Computed values

r2SCAN on HSE06 geometries gives C_{Si}-C_{N} in β-Si3N4 (charge +2, spin 1/2, on the N site with 3 Si at a mean 1.73 Å, about Cs symmetry, nucleus: N with 3 Si at 1.73 to 1.76 Å, 3.04 Å from the atom with the most spin, mean of 2 alike) (remark: in a test radical the isotropic part was over 25% off the all-electron value) an isotropic ¹⁴N hyperfine coupling a of 3.46 MHz and an axial ¹⁴N hyperfine coupling b (A∥ = a + 2b) of 1.26 MHz.